Simulation summary

compound; symmetry; system; functional; remark; critical engineering strain εc at peak tensile stress [%]
TiAl; P4/mmm; L1₀, uniaxial tension along [101], other stresses relaxed; PBEsol; not checked against measurements; 13.6
CoAl; Pm-3m; in tension along [211], other stresses relaxed; RPBE; not checked against measurements; 22.5